DFT-HSE06 run on rutile stannic oxide, Ga-on-Sn substitution (Ga_{Sn}), charge +1, spin 1, about C2v symmetry, nucleus: Sn with 6 O at 2.05 to 2.09 Å, 3.57 Å from the atom with the most spin, mean of 4 alike (remark: the isotropic part lacks core polarization) finished: principal ¹¹⁹Sn hyperfine coupling constant of smallest magnitude = 9.35 MHz, intermediate-magnitude principal value of the ¹¹⁹Sn hyperfine tensor = 11.0 MHz, largest-magnitude principal value of the ¹¹⁹Sn hyperfine tensor = 11.3 MHz
HSE06 on r2SCAN geometries run on a-InZnO (In:Zn = 1:3), O atom (bonded to 1 In and 3 Zn; 3.61 Å from the defect) (the lower in coupling of 2 such) at an O vacancy holding two H (charge +2; as one H on metal and a hydroxyl; the missing O was bonded to 1 In and 3 Zn; nearest metals Zn at 2.0 Å, Zn at 2.3 Å, Zn at 2.4 Å, In at 2.4 Å and Zn at 3.2 Å) (remark: such values missed their lab check; a learned potential made the glass) finished: ¹⁷O quadrupole coupling constant (C_Q) = -2.58 MHz
r2SCAN ΔSCF on r2SCAN+rVV10 geometries run on bare monoclinic HfO2(001), surface Hf atom (bonded to 5 O, and to 2 Cl of the adsorbate; 0.7 Å below the adsorbate-free surface's top heavy atom) beside reacted TiCl4 (split into Cl3Ti (on Hf and O) and Cl (on Hf)), coverage 0.95 per nm² (remark: its lab check passed, but had no case like this; the surface is metastable, as it has a lower form; other products may be lower; less sure for a transition metal in a compound) finished: Hf 4f7/2 binding energy shift relative to the substrate peak = 0.09 eV, Hf 4f7/2 XPS shift due to initial-state effects, measured from the substrate's own peak = 0.05 eV, final-state component of the Hf 4f7/2 CLS (referenced to the substrate line) = 0.04 eV
r2SCAN+rVV10 run on amorphous Al2SiO5, reaction Si-O + HF → Si-F + H-O of one molecule with one Si-O bond, at one 1.58 Å bond picked for a low transition state, with the attacked Si bonded to 4 O, and the leaving O to 1 Si and 1 Al at an angle of 142° to the bond (remark: not checked against measurements; a learned potential made the glass; the search is unsure in glasses with a metal) finished: insertion energy of the intact molecule from the gas phase to a site beside the bond in the empty glass = -0.77 eV
RPBE//r2SCAN+rVV10 run on clean GaAs(001)-c(4×4)β, reaction H2(g) → H* + H* (dissociative adsorption) at the two atoms of one dimer (bare As and bare As), the dimer is the middle one of its block, 1.28 nm² cell (remark: r2SCAN+rVV10 missed its lab check on barriers) finished: barrier height referenced to the adsorbed state = 2.22 eV, energy of the transition state above the separated reactants = 2.26 eV, max(Ej − Ei) over all states i and later states j of the reaction path = 2.26 eV
DFT-r2SCAN run on amorphous phase of In-Ga-Zn-O with 3:1:2 cation stoichiometry, Ga atom (neighbours O at 1.82, 1.82, 1.84 and 1.93 Å; nearest metal Zn at 2.80 Å), defect-free, melt-quenched sample 2 (remark: not checked against measurements; a learned potential made the glass) finished: initial-state gallium 1s core-electron binding energy minus its mean value in the film without defects = -0.18 eV
r2SCAN with semicore states run on amorphous phase of In-Ga-Zn-O with 1:1:2 cation stoichiometry, O atom (bonded to 2 In and 1 Ga at 1.83 to 2.16 Å), defect-free, melt-quenched sample 6 (remark: such values missed their lab check; a learned potential made the glass) finished: ¹⁷O quadrupole coupling constant (C_Q) = 5.82 MHz
PBEsol ΔSCF on r2SCAN+rVV10 geometries run on a-SiO₂ functionalized with OH at 4.1 groups/nm², O atom (in C6H15O3Si; bonded to C and Si; accepting an H bond from O) of the adsorbed product of the step O-H* + Si(OEt)4 → O-Si(OEt)3* + EtOH, θ = 0.69 nm⁻² (remark: not checked against measurements; one small patch, and a learned potential made the glass; the surface is metastable, as it has a lower form; the product may have lower forms) finished: O 1s XPS chemical shift with respect to gaseous tetraethyl orthosilicate (O bonded to C and Si) = 0.56 eV